Computed values

formula & case & functional & remark & result \\
\hline
amorphous InGaZnO4 of low density (5.53 g/cm³) & O atom (bonded to 2 In and 1 Zn; 3.02 Å from the defect) at an O vacancy holding one H (charge -1; as H on metal; the missing O was bonded to 1 In, 1 Ga and 2 Zn; nearest metals Ga at 1.9 Å, Zn at 2.0 Å, In at 2.2 Å, Zn at 2.7 Å and Ga at 3.5 Å) & DFT (r2SCAN) & such values missed their lab check; a learned potential made the glass; it may ionize in a larger cell; metals trap two of the electrons, and in HSE06 such forms are almost never as stable as charge +1 & NQCC C_Q for ¹⁷O 4.41 MHz; quadrupolar asymmetry parameter η$_Q$ 0.63 \\
amorphous In-Zn oxide (In:Zn = 5:1) & O atom (bonded to 3 In and 1 Zn at 2.01 to 2.27 Å), defect-free, quenched sample 1 & HSE06 on r2SCAN geometries & such values missed their lab check; a learned potential made the glass & NQCC C_Q for ¹⁷O -2.73 MHz \\